| formula | system | theory | remark | co-adsorption energy of both molecules before reaction (negative if bound) [eV] | reaction energy (from the separated reactants to the separated products) [eV] | reaction energy (from the separated reactants to the adsorbed products, before desorption) [eV] | desorption energy of both gaseous products [eV] |
|---|---|---|---|---|---|---|---|
| α-cristobalite SiO2(101) with 4.9 OCH3 per nm² | etch step (*O)3Si(OCH3) + HF(g) + HF(g) → (*O)3SiF + CH3OH(g) + HF(g) (HF replacing OCH3, with a second HF as the proton's relay), 1.63 nm² cell | RPBE//r2SCAN+rVV10 | not checked against measurements | -0.51 | -0.58 | -0.98 | 0.40 |